First-principles data

* trigonal TiSnS3Se [P3m1]: DFT-LDA DOS within ~0.4 eV of E_F 0.484 states/eV per atom
* monoclinic ZrNb7N8 [C2/m]: DFT-LDA DOS within ~0.4 eV of E_F 0.376 states/eV per atom
* monoclinic PdPtGeSi [Pm], ε_[001] = -2.4%, uniaxial: GGA-PBE DOS within ~0.4 eV of E_F 0.278 states/eV per atom, energy relative to the unstrained structure 4.563 meV atom⁻¹, longitudinal stress in uniaxial tension (+) or compression (−) -3.832 GPa
* tetragonal Li6SiWS8 [P-42m]: GGA-PBE DOS within ~0.4 eV of E_F 0.462 states/eV per atom, polycrystalline shear modulus in the Voigt-Reuss-Hill approximation 4.51 GPa, isotropic Young's modulus in the Voigt–Reuss–Hill (VRH) scheme 11.75 GPa, C11 28.18 GPa, C12 2.96 GPa, C13 1.96 GPa
* monoclinic Ag5CuSn2 [P2_1/m], ε_[001] = +2.4%, uniaxial: GGA-PBEsol DOS within ~0.4 eV of E_F 0.257 states/eV per atom, energy relative to the unstrained structure 2.088 meV atom⁻¹, longitudinal stress in uniaxial tension (+) or compression (−) 1.564 GPa
* rhombohedral TlIn [R-3m]: r²SCAN+rVV10 DOS within ~0.4 eV of E_F 0.509 states/eV per atom
* rhombohedral Hf6TaC7 [R-3m]: PW91 DOS within ~0.4 eV of E_F 0.191 states/eV per atom
* Nb2C [Fd-3m]: GGA-PBE (remark: doubtful: the average over energy may be far from the value at the Fermi level itself, and can even change the other way) DOS within ~0.4 eV of E_F 0.745 states/eV per atom